GGA-PBEsol gives V5S4(101) (space group #87) (d_slab = 11.8 Å) a density of states within about 0.2 eV of the Fermi level of 0.712 states/eV per atom.
r²SCAN gives La2YNi(110) (space group #99) (d_slab = 9.8 Å) (remark: doubtful) a density of states within about 0.2 eV of the Fermi level of 1.065 states/eV per atom.